Computed values

formula; space group; case; theory; remark; result
rhombohedral Rb2TeCl3Br3; R3m; uniaxially strained by +4.5% along [11-20]; HSE06@PBE; -; theoretical Eg 2.85 eV
rhombohedral SrCaO2; R-3m; at 4 GPa; HSE06@PBE; -; theoretical Eg 5.20 eV
cubic ZnSc2O4; Fd-3m; -; LDA; -; volume per atom 11.4 Å³/atom
tantalum(IV) selenide; -; isolated sheet, uniaxially strained by +1.5% along a shortest lattice vector; PBEsol; without LO-TO splitting; ω_max(Γ) 257 cm-1
rhombohedral AgCuCl2; R3m; -; PBEsol; -; volume per atom 21.7 Å³/atom
tetragonal CuIn3As2Se2; P-4m2; uniaxially strained by +3% along [110]; PBEsol; -; "lattice constant a 4.264 Å; c-axis length 11.57 Å; mass per unit volume 5.653 g/cm³; ⟨dNN⟩ 2.549 Å; shortest Se nearest-neighbour distance 2.425 Å; maximum first-shell bond length around selenium 2.645 Å"
hexagonal Na3Tl3FeO4; P63mc; -; PBE+U; -; volume per atom 18.5 Å³/atom
MoS2; -; sheet, +2% uniaxial strain along a shortest lattice vector; PBE; -; theoretical direct band gap 1.605 eV